DFT results

Within r²SCAN, monoclinic Au$_{3}$Ag$_{2}$ (space group No. 12) ((001) in-plane biaxial strain of -2.4%) (remark: doubtful) is found to have a strain energy per atom of 6.705 meV per atom.

Co3In2Ge (space group Cmmm) was studied in vdW-DF2, where its calculated band gap equals 0.00 eV.

Within optB88-vdW, orthorhombic Cu$_{2}$PbSe$_{2}$Te (space group No. 44) is found to have an average volume per atom of 27.6 Å³ per atom.

Within r2SCAN+rVV10, trigonal InGeSbS (space group No. 156) is found to have a calculated minimum direct energy gap of 0.716 eV.